r2SCAN meta-GGA predicts that BaIn2(P2O7)2 in C2/c, monoclinic has a stiffness coefficient c11 of 160 GPa, a stiffness coefficient c12 of 30.0 GPa, a stiffness coefficient c13 of 35.0 GPa, a stiffness coefficient c22 of 105 GPa, a stiffness coefficient c23 of 23.5 GPa and a stiffness coefficient c33 of 98.1 GPa.

r²SCAN+U predicts that NbVO4 in P2/c has a stiffness coefficient c11 of 301 GPa, a stiffness coefficient c12 of 175 GPa, a stiffness coefficient c13 of 170 GPa, a stiffness coefficient c22 of 320 GPa, a stiffness coefficient c23 of 132 GPa and a stiffness coefficient c33 of 343 GPa.